Simulation summary

formula; system; functional; remark; result
a-SiO2 with an OH site density of 4.1 sites/nm²; "reaction O-H* + Ru(EtCp)(NC4H4) → O-Ru(EtCp)* + pyrrole (Ru(EtCp)(NC4H4) = (ethylcyclopentadienyl)(pyrrolyl)ruthenium) at a full inhibitor layer of (dimethylamino)trimethylsilane (bound by SiMe3(NMe2) + H* → SiC3H9* + C2H7N; 2.8 per nm²), less one molecule per cell,, in-plane cell area 1.45 nm²"; rev-vdW-DF2//r2SCAN+rVV10; "not checked against measurements; one patch of a glass that a learned potential made; the slab has a lower form"; "ΔE_rxn (separated reactants → adsorbed products) 0.00 eV; reaction energy from the separated reactants to the separated products 1.11 eV"
clean W(110) surface; "reaction [C6H6N]* + ZrCl4 → Cl* + [C6H6N]ZrCl3* at a full inhibitor layer of aniline (bound by aniline → C6H6N* + ½ H2; 2.7 per nm²), in-plane cell area 1.48 nm²"; optB88-vdW//r2SCAN+rVV10; not checked against measurements; ΔE_rxn (separated reactants → adsorbed products) -1.11 eV